Calculated properties

Y3RhIr2 [Cmmm, no. 65]
functional: r2SCAN
DOS at EF: 0.34 per eV per atom

KCaScCl6 [P-31c]
functional: r²SCAN+rVV10
⟨q_Bader⟩(K): 0.88 e
⟨q_Bader⟩(Ca): 1.60 e
⟨q_Bader⟩(Sc): 2.03 e
⟨q_Bader⟩(Cl): -0.75 e

Sc6Cu5Ag [Cmmm, no. 65]
functional: r2SCAN
DOS at EF: 0.64 per eV per atom

IrPt [R-3m, no. 166]
functional: r2SCAN
C11: 517 GPa
C12: 236 GPa
C13: 210 GPa
C33: 497 GPa
C44: 98.0 GPa
C14: 22.6 GPa

Nb6VRu [I4/mmm, no. 139]
functional: r2SCAN
resistivity–mean free path product along the worst axis: 15.2 ×10⁻¹⁶ Ω m²

Ba3Pd8Ag [R3m]
functional: r2SCAN
absorption cross section per particle volume (C_abs/V) for a small sphere immersed in water, 400 to 700 nm: 16 μm²/μm³
absorption cross section per particle volume (C_abs/V) for a small sphere immersed in water, 700 to 1350 nm: 6.0 μm²/μm³

LaZnGe [P6_3/mmc, no. 194]
functional: r2SCAN
K0: 75 GPa

SrMg2FeH8 [P-3m1]
functional: r2SCAN
magnitude of CQ(Mg): 1.99 MHz
highest NQR transition frequency for Mg: 0.596 MHz
principal EFG component Vzz at the Fe site: 0.33 ×10²¹ V/m²
asymmetry parameter of the electric field gradient at Fe: 0.00